We ran GGA-PBEsol on Hf hopping along the Cu/TiN coincidence interface (Cu(111) ∥ TiN(111), N-terminated) (4:3 heterointerface supercell, azimuthal angle 30°, misfit strain of -2.4% and -2.4% accommodated in TiN) (remark: the same calculation in r2SCAN missed its lab check; an idealized interface; may depend on the cell's width) and found that its migration energy of the Hf interstitial or interstitialcy along [-101] is 2.38 eV and its migration energy of the Hf interstitial or interstitialcy along [1-21] is 2.38 eV. We ran RPBE on Hf grain-boundary diffusion in fcc Ir along the Σ5 (210)[001] symmetric tilt boundary (remark: the same calculation in r2SCAN missed its lab check; may depend on the cell's width) and found that its migration energy of the Hf interstitial or interstitialcy along [1-20] is 2.85 eV. We ran r²SCAN on Hf grain-boundary diffusion in fcc Cu along the Σ5 (310)[001] symmetric tilt boundary (remark: this method missed its lab check; may depend on the cell's width) and found that its migration energy of the Hf interstitial or interstitialcy along [001] is 1.76 eV and its migration energy of the Hf interstitial or interstitialcy along [1-30] is 1.95 eV.